First-principles data

Q: What does r2SCAN give for HfZrS3O (Imma) (Imm2 order with 36% unlike pairs) (remark: doubtful: it includes the strain energy of another functional's geometry)?
A: The relative energy vs. Amm2 ordering is 28.26 meV/atom.

Q: What does PBE0 give for KLaTi2O6 (Fm-3m) (remark: doubtful: it includes the strain energy of another functional's geometry)?
A: The relative energy vs. Amm2 ordering is 61.88 meV/atom.

Task: estimate the r2SCAN result for HfZrRe2Si2 (Pm) (remark: doubtful: it includes the strain energy of another functional's geometry).
Answer: relative energy vs. Amm2 ordering -0.326 meV/atom

Task: estimate the LDA result for WFe2B3 (C2/m) (remark: doubtful: it includes the strain energy of another functional's geometry).
Answer: relative energy vs. Amm2 ordering 15.06 meV/atom